First-principles data

We ran r2SCAN meta-GGA on Ga4SiGe3P4 [Cm, monoclinic] and found that its directionally averaged hole effective mass (harmonic mean) is 0.197 m₀. We ran DFT (PBEsol) on Ag2Ti [Cmcm, orthorhombic] (remark: not the ground state; doubtful) and found that its unscreened plasma energy averaged over polarisation directions is 3.005 eV. When RhNa2 [Fm-3m, cubic] is calculated with DFT (PBEsol), the net spin moment is 0.2 Bohr magnetons per atom. We ran optB88-vdW on Ga6AgBa [P4/mmm, tetragonal] and found that its ΔHf is -0.3 eV/atom. When cadmium thioindate [I-42m, tetragonal] is calculated with DD-RSH-CAM, the calculated energy band gap is 2.8 eV. Measurements on CdIn2S4 (spinel, Fd-3m) find a band gap of 2.3 eV. When Ge5Si2C [P3m1] (-1.5% uniaxial strain along [11-20]) is calculated with HISS, the atomic volume is 19 Å^3/atom. We ran DFT (PBEsol) on Fe6BSi2 [P-62m, hexagonal] and found that its K0 is 222 GPa. When H4PbNCl3 [R3, rhombohedral] (+3.38% [1-100]/[0001] shear strain) is calculated with r2SCAN meta-GGA, the lowest zone-center optical phonon frequency (negative if imaginary) is 57.14 cm-1, the average ε∞ is 3.277 and the direction-averaged n(0) is 1.810.